| Compound | Space group | Functional | Result |
|---|---|---|---|
| ZnLaFrSe3 | Cmcm, No. 63 | r2SCAN+rVV10 | VB1–VB2 splitting 0.00 eV |
| Pa2Rb3O5F2 | I4/mmm, No. 139 | r2SCAN | N(E_F) with SOC 0.84 per eV per atom |
| Ba3(CO3)Cl4 | Pnma | r2SCAN | E_form -2.7 eV/atom |
| Mg2TaPd8 | C2/m | r2SCAN | interband contribution to ε_2 at 3 eV 16; interband contribution to ε_2 at 5 eV 5.3 |